Computed values

With DFT (PBE), we obtain for Tl₂TiCl₆ (Fm3̄m) a calculated direct band gap of 2.09 eV. Calculations on Rb₃B₂Cl₉ (P1̄) with r²SCAN+rVV10 yield a formation energy from the elements of -1.61 eV per atom. Calculations on CrCoB₂ (I4̄m2) with DFT (PBE) yield a volume of 8.1 Å3/atom. In the lab, CaO2H2 (P-3m1) shows a cohesive energy of 2097.9 kJ/mol (298 K, standard enthalpy of atomisation). In the lab, CaO2H2 (portlandite, P-3m1) shows a density of 2.3 g/cm³. Calculations on CaO₂H₂-II with DFT (PBE) yield a crystallographic density D_x of 2.48 g/cm³, an energy relative to competing phases of 33 meV/atom and an atomization energy per atom of 4.39 eV per atom. Calculations on FeBrF₂ (P4/nmm) with r²SCAN+U yield a formation energy from the elements of -1.90 eV per atom. Calculations on CuCoI₃ (P6₃) with r²SCAN+U+rVV10 yield a volume of 30.5 Å3/atom. Calculations on Si₂O(BO₃)₂ (Cm) with DFT (r2SCAN) yield a net magnetic moment μ of 0.00 Bohr magnetons per atom. Calculations on Mg₂CdSb₂ (P3̄m1) with r²SCAN+rVV10 yield a formation energy from the elements of -0.28 eV per atom.